LaNiSn2 (#63), (131) surface by r2SCAN (remark: on (131), next to La and Ni) → E_ads(dissociated H2, adjacent fragments, r2SCAN) -0.29 eV
Mo2Ni6P3 (#59), (010) surface by r2SCAN (remark: on the Ni side of (010), next to Mo and Ni) → E_ads(dissociated H2, adjacent fragments, r2SCAN) -1.78 eV
BaPt2Ga2 (#14), (110) surface by r2SCAN (remark: on (110), next to Pt) → E_ads(dissociated H2, adjacent fragments, r2SCAN) -0.60 eV
stannite Cu2HgSnSe4 (I-42m), (001) surface by r2SCAN (remark: on (001), next to Cu and Se) → E_ads(dissociated H2, adjacent fragments, r2SCAN) 1.61 eV
MgZn3O4 (#31), (010) surface by r2SCAN (remark: on (010), next to O and Zn) → E_ads(dissociated H2, adjacent fragments, r2SCAN) -0.74 eV
YNiSi3 (Cmmm), (010) surface by r2SCAN (remark: on (010), next to Si) → E_ads(dissociated H2, adjacent fragments, r2SCAN) -1.53 eV
Tb2Co2In (#65), (010) surface by r2SCAN (remark: on the Tb side of (010), next to Co and Tb) → E_ads(dissociated H2, adjacent fragments, r2SCAN) -1.68 eV
Gd4Ni3C5 (#12), (001) surface by r2SCAN (remark: on (001), next to Gd and Ni) → E_ads(dissociated H2, adjacent fragments, r2SCAN) -1.40 eV
Y2Ir3Ge5 (Ibam), (101) surface by r2SCAN (remark: on (101), next to Ir) → E_ads(dissociated H2, adjacent fragments, r2SCAN) -0.59 eV
BiSc6S4 (#63), (130) surface by r2SCAN (remark: on (130), next to Sc) → E_ads(dissociated H2, adjacent fragments, r2SCAN) -1.08 eV
Ag2CdSiTeS3 (#8), (010) surface by r2SCAN (remark: on (010), next to Ag, Cd and S) → E_ads(dissociated H2, adjacent fragments, r2SCAN) -0.05 eV
Cu2CdGeTeS3 (#8), (010) surface by r2SCAN (remark: on (010), next to Cd, Cu and S) → E_ads(dissociated H2, adjacent fragments, r2SCAN) -0.03 eV
YbNiH3 (#221), (110) surface by r2SCAN (remark: on the YbNiH side of (110), next to Ni and Yb) → E_ads(dissociated H2, adjacent fragments, r2SCAN) -1.62 eV
MnCo2Ga4 (R-3m), (01-15) surface by r2SCAN (remark: on (01−15), next to Co) → E_ads(dissociated H2, adjacent fragments, r2SCAN) -0.60 eV
PdSO3 (#11), (010) surface by r2SCAN (remark: on (010), next to O and Pd) → E_ads(dissociated H2, adjacent fragments, r2SCAN) -1.21 eV
YAlSi (#63), (130) surface by r2SCAN (remark: on (130), next to Al, Si and Y) → E_ads(dissociated H2, adjacent fragments, r2SCAN) -0.51 eV
WBe12 (#139), (101) surface by r2SCAN (remark: on the first side of (101), next to Be and W) → E_ads(dissociated H2, adjacent fragments, r2SCAN) -1.31 eV
Ti3Cr2Ge3 (#193), (0001) surface by r2SCAN (remark: on (0001), next to Cr and Ti) → E_ads(dissociated H2, adjacent fragments, r2SCAN) -1.59 eV
BaPdGe (P213), (110) surface by r2SCAN (remark: on (110), next to Ba and Pd) → E_ads(dissociated H2, adjacent fragments, r2SCAN) -0.60 eV
BaMg5Cu2 (Immm), (103) surface by r2SCAN (remark: on (103), next to Ba, Cu and Mg) → E_ads(dissociated H2, adjacent fragments, r2SCAN) -0.72 eV
YNiGe2 (#63), (131) surface by r2SCAN (remark: on (131), next to Ni and Y) → E_ads(dissociated H2, adjacent fragments, r2SCAN) -0.28 eV
HfTaSe4 (#12), (100) surface by r2SCAN (remark: on (100), next to Hf and Ta) → E_ads(dissociated H2, adjacent fragments, r2SCAN) 1.62 eV
Ca2NiAlO5 (#46), (110) surface by r2SCAN (remark: on the second side of (110), next to Ni and O) → E_ads(dissociated H2, adjacent fragments, r2SCAN) -0.66 eV
La4N3F (#166), (0001) surface by r2SCAN (remark: on the La side of (0001), next to La) → E_ads(dissociated H2, adjacent fragments, r2SCAN) -1.80 eV